When trigonal Zr3SBr7 (P3m1) is calculated with r2SCAN+rVV10 shifted to the HSE06 gap, the calculated optical absorption onset relative to Eg is 0.13 eV, the lowest photon energy with direct absorption coefficient α_dir ≥ 10 μm⁻¹ is 1.66 eV, the direct absorption coefficient at 589 nm is 5.9 per μm and the maximum theoretical PV efficiency for a 0.5-micrometer-thick absorber (direct absorption only) is 27.6 %.
We ran r2SCAN+rVV10 on tetragonal Sr2Y4Sb3N2 (I4/mmm) and found that its average QTAIM atomic volume of Sr is 20.6 Å3, its average QTAIM atomic volume of Y is 15.9 Å3, its average QTAIM atomic volume of Sb is 47.7 Å3 and its average QTAIM atomic volume of N is 18.9 Å3.
When hexagonal ScNi6Ge6 (P6/mmm) is calculated with r²SCAN, the number of 3d electrons per scandium atom in filled states is 2.1, the occupied Sc 3d band center relative to the Fermi level is -2.71 eV, the number of 3d electrons per nickel atom in filled states is 8.9, the occupied Ni 3d band center relative to the Fermi level is -2.33 eV, the number of 4s electrons per germanium atom in filled states is 1.5 and the occupied Ge 4s band center relative to the Fermi level is -9.39 eV.
We ran r²SCAN on tetragonal Ti4CuGa5 (P4/m) and found that its rigidity modulus is 71.2 GPa, its Young's modulus E is 180 GPa, its lateral contraction ratio ν is 0.26, its density is 6.65 g/cm³, its hydrostatic bulk modulus is 127 GPa and its A^U is 0.34.